Crystal, Case, Method, Remark, Alloy formation energy referenced to the corresponding ZrSn2S6 and ZrSn2Se6 sheets [meV/atom]
ZrSn2Se5S, freestanding sheet, WC, doubtful: it includes the strain energy of another functional's geometry, -11.03
ZrSn2Se3S3, freestanding sheet, HSE03, doubtful: it includes the strain energy of another functional's geometry, -5.488